Q: What does PBEsol on rescaled r²SCAN geometries give for a freestanding 0.67 nm (010) film of orthorhombic nickel monosilicide in Pnma, orthorhombic (4 atomic layers) (remark: this method missed its lab check on elements' work functions)?
A: The work function Φ is 4.84 eV.